{"formula": "Cd4SSeTe2", "sg": "Pm, no. 6", "case": "(001) biaxial strain, ε = +3%", "xc": "Stillinger-Weber (force field)", "softest optical mode frequency at q = 0 (negative if unstable) [cm-1]": 54.13}
{"formula": "ZnPbS2", "sg": "R-3m", "xc": "PET-OMat-S (machine-learned potential)", "E_f [eV atom⁻¹]": -0.47}
{"formula": "ordered InP0.875As0.125", "sg": "Cm, no. 8", "case": "(010) biaxial strain, ε = -3%", "xc": "DFT-PBE", "cell volume per atom [Å3/atom]": 25.8}
{"formula": "YSi2TaO8", "sg": "I-4m2", "xc": "HSEsol", "computed direct gap Eg,dir [eV]": 5.378}
{"formula": "SrSnHf2O6", "sg": "Pmm2, no. 25", "xc": "MACE-MPA-0 (machine-learned potential)", "remark": "without LO-TO splitting", "highest optical phonon frequency at Γ [cm-1]": 768}
{"formula": "CuFeC2O6", "sg": "R-3", "case": "on the lattice of MnFeC2O6", "xc": "DFT-PBE", "C11 [GPa]": 135.9, "C12 [GPa]": 100.9, "C13 [GPa]": 38.44, "C33 [GPa]": 98.92, "C44 [GPa]": -16.10, "largest atomic spin magnetic moment [Bohr magnetons]": 3.701}
{"formula": "AgAu2Sn", "sg": "R3m", "xc": "DFT-PBE", "computed Eg [eV]": 0.00}
{"formula": "ordered Ta0.5Nb0.5Co2", "sg": "R-3m, no. 166", "case": "(0001) biaxial strain, ε = +4.5%", "xc": "DFT (LDA)", "D(E) averaged from about 0.4 eV below to about 0.4 eV above EF [states/eV per atom]": 1.583, "spin polarization near EF [%]": -9.74, "largest atomic spin magnetic moment [Bohr magnetons]": 0.584}
{"formula": "WMo3Te8", "sg": "Pmm2", "case": "+1% uniaxial strain along [100]", "xc": "rev-vdW-DF2", "cell volume per atom [Å3/atom]": 25.5}
{"formula": "InGa2Al3As6", "sg": "P31m, no. 157", "xc": "HSE06@PBE", "computed direct gap Eg,dir [eV]": 1.501}
{"formula": "CuSn2SbF8", "sg": "P4mm", "xc": "DFT (LDA)", "E_f [eV atom⁻¹]": -1.99}
{"formula": "Li3OCl", "sg": "Pm-3m", "case": "+1.5% biaxial strain in the (111) plane", "xc": "DFT-PBEsol", "cell volume per atom [Å3/atom]": 11.6}